DFT results

1. cubic RuIr₃ (Pm3̄m): PBEsol electronic DOS in a window of about ±0.2 eV centered on the Fermi energy 0.933 states/eV per atom, average Fermi velocity 6.715 10⁵ m/s
2. trigonal FeCo₆Pd (P3m1), (112̄0) surface plane, 6.3 Å slab: HSE12 (remark: doubtful: the run may have ended in a false, metastable or unconverged electronic or spin state) electronic DOS in a window of about ±0.2 eV centered on the Fermi energy 0.120 states/eV per atom, degree of spin polarisation around EF 65.49 %
3. CoSi (Pnma), (100) surface, 5.3 Å film: rMS-RPBEl electronic DOS in a window of about ±0.2 eV centered on the Fermi energy 0.458 states/eV per atom, degree of spin polarisation around EF -24.44 %, maximum atom-resolved spin moment 1.144 μB
4. YAuAgIn, (110) film, about 10 Å thick, with Pd for the outermost Ag: r2SCAN electronic DOS in a window of about ±0.2 eV centered on the Fermi energy 0.528 states/eV per atom
5. tetragonal VO₂ (I4/m), (110) surface plane, 14.1 Å slab: PBEsol electronic DOS in a window of about ±0.2 eV centered on the Fermi energy 0.365 states/eV per atom, degree of spin polarisation around EF 99.12 %, maximum atom-resolved spin moment 0.917 μB
6. Mg8Ag6Sn (R-3), (11-20) surface, 8.0 Å film: PBEsol (remark: doubtful) electronic DOS in a window of about ±0.2 eV centered on the Fermi energy 0.356 states/eV per atom
7. orthorhombic Ti₃C₂N (Immm), (010) surface plane, 8.5 Å slab: LDA electronic DOS in a window of about ±0.2 eV centered on the Fermi energy 0.230 states/eV per atom
8. triclinic Ti₅Mo (P1̄), (001) surface plane, 19.8 Å slab: WC electronic DOS in a window of about ±0.2 eV centered on the Fermi energy 1.454 states/eV per atom
9. Cr2FeAl (F-43m), (110) surface, 4.0 Å film: optB86b-vdW (remark: doubtful) electronic DOS in a window of about ±0.2 eV centered on the Fermi energy 0.949 states/eV per atom, degree of spin polarisation around EF -12.65 %, maximum atom-resolved spin moment 2.200 μB
10. Ti3Ga (Pm-3m), (111) surface, 6.9 Å film: HSE06 electronic DOS in a window of about ±0.2 eV centered on the Fermi energy 1.145 states/eV per atom
11. rhombohedral Ta₂BSe₂ (R3̄m), 2D form, 2 ML: rVV10 electronic DOS in a window of about ±0.2 eV centered on the Fermi energy 0.365 states/eV per atom
12. tetragonal Zr₂MoCu (P4/mmm), (110) surface plane, 7.1 Å slab: LDA electronic DOS in a window of about ±0.2 eV centered on the Fermi energy 1.127 states/eV per atom
13. Sc3Au2Cu (P4/mmm): MVS electronic DOS in a window of about ±0.2 eV centered on the Fermi energy 0.684 states/eV per atom
14. tetragonal PdAg₂ (I4/mmm), (001) surface plane, 17.8 Å slab: SCAN+rVV10 electronic DOS in a window of about ±0.2 eV centered on the Fermi energy 0.344 states/eV per atom
15. tetragonal Np (P4/nmm), (100) surface plane, 9.1 Å slab: HSE06 electronic DOS in a window of about ±0.2 eV centered on the Fermi energy 1.157 states/eV per atom
16. rhombohedral BaRh₂In (R3̄m), (101̄0) surface plane, 4.0 Å slab: PBEsol electronic DOS in a window of about ±0.2 eV centered on the Fermi energy 0.659 states/eV per atom
17. orthorhombic Ag₃CuIn (Pnma), (100) surface plane, 10.5 Å slab: HSE06 electronic DOS in a window of about ±0.2 eV centered on the Fermi energy 0.262 states/eV per atom
18. tetragonal Ti₄TaAl₅ (P4/mmm), (101) surface plane, 8.3 Å slab: r2SCAN electronic DOS in a window of about ±0.2 eV centered on the Fermi energy 0.932 states/eV per atom
19. trigonal Mg₆Pd₂Zn (P3̄m1), (112̄0) surface plane, 6.9 Å slab: rev-vdW-DF2 electronic DOS in a window of about ±0.2 eV centered on the Fermi energy 0.419 states/eV per atom
20. tetragonal TaRu₂Ge (I4/mmm), (100) surface plane, 8.3 Å slab: HSE06 electronic DOS in a window of about ±0.2 eV centered on the Fermi energy 0.621 states/eV per atom
21. tetragonal Ta₄NbW (P4/mmm), (101) surface plane, 9.3 Å slab: HSE06 electronic DOS in a window of about ±0.2 eV centered on the Fermi energy 0.824 states/eV per atom
22. Rh₂CoAl, (112̄0) surface slab, with a thickness of about 8 Å: PBEsol electronic DOS in a window of about ±0.2 eV centered on the Fermi energy 1.230 states/eV per atom, degree of spin polarisation around EF -13.95 %, maximum atom-resolved spin moment 1.484 μB
23. tetragonal CaScTaIr₂ (I4̄m2), (100) surface plane, 4.3 Å slab: HSE12s electronic DOS in a window of about ±0.2 eV centered on the Fermi energy 0.766 states/eV per atom
24. tetragonal Ti₃Ru₂Cu (P4/mmm): HSE06 electronic DOS in a window of about ±0.2 eV centered on the Fermi energy 0.525 states/eV per atom
25. hexagonal LiC₁₂ (P6/mmm), 2D form, 1-layer: r²SCAN+D4 electronic DOS in a window of about ±0.2 eV centered on the Fermi energy 0.160 states/eV per atom
26. tetragonal LaSc₂Al₃ (P4/mmm), (110) surface plane, 4.9 Å slab: r2SCAN electronic DOS in a window of about ±0.2 eV centered on the Fermi energy 0.681 states/eV per atom
27. orthorhombic BaCuSnSb (Cmcm), (001) surface plane, 12.0 Å slab: r2SCAN electronic DOS in a window of about ±0.2 eV centered on the Fermi energy 0.450 states/eV per atom
28. RuPt (P4/mmm), (110) surface, 9.5 Å film: vdW-DF-cx electronic DOS in a window of about ±0.2 eV centered on the Fermi energy 1.439 states/eV per atom
29. orthorhombic Nb₂MoGe₆ (C222), (001) surface plane, 20.1 Å slab: HSE06 electronic DOS in a window of about ±0.2 eV centered on the Fermi energy 0.416 states/eV per atom
30. orthorhombic Mg₃RhGa₂ (Immm): PBEsol electronic DOS in a window of about ±0.2 eV centered on the Fermi energy 0.465 states/eV per atom, modulus of rigidity (Hill average) 25.29 GPa, Young's modulus (Voigt–Reuss–Hill average) 67.84 GPa, Hill-averaged Poisson ratio 0.341, polycrystalline P-wave velocity 4.619 km s⁻¹, vt (polycrystal) 2.268 km s⁻¹
31. Co2Ni3 (R-3m), (10-11) surface, 8.4 Å film: r²SCAN+rVV10 electronic DOS in a window of about ±0.2 eV centered on the Fermi energy 1.004 states/eV per atom, degree of spin polarisation around EF -72.29 %, maximum atom-resolved spin moment 2.101 μB
32. tetragonal WCo₃ (I4/mmm), (100) surface plane, 3.6 Å slab: HSE06 electronic DOS in a window of about ±0.2 eV centered on the Fermi energy 0.389 states/eV per atom, degree of spin polarisation around EF 27.61 %, maximum atom-resolved spin moment 1.806 μB